Calculated properties

La4BiSb2As in P2/m; r2SCAN+rVV10; states at the Fermi level 0.062 per eV per atom
Zr3Pt2 in P4/mbm; r2SCAN meta-GGA; states at the Fermi level 0.97 per eV per atom
Hf3Cu2Zn9 in Immm; r2SCAN meta-GGA; states at the Fermi level 0.41 per eV per atom
Sc5Sn2As in I4/mcm; r2SCAN meta-GGA; states at the Fermi level 0.79 per eV per atom
ErMn6Ge6 in P6/mmm; r2SCAN meta-GGA; states at the Fermi level 0.24 per eV per atom
Sr2Ag3Sn in Cm; r2SCAN meta-GGA; states at the Fermi level 0.45 per eV per atom
TiPd4Zn3 in I4/mmm; r2SCAN meta-GGA; states at the Fermi level 0.27 per eV per atom
CaAg2Ga2 in P4/nmm; r2SCAN meta-GGA; states at the Fermi level 0.44 per eV per atom
AuGeTe4 in C2/m; r2SCAN+rVV10; states at the Fermi level 0.48 per eV per atom
SrLaCuSi3 in Fmmm; r2SCAN meta-GGA; states at the Fermi level 0.41 per eV per atom
Ba6NiAg in P-31c; r2SCAN meta-GGA; states at the Fermi level 0.70 per eV per atom
BaMg2NiIn in P4/mmm; r2SCAN meta-GGA; states at the Fermi level 0.33 per eV per atom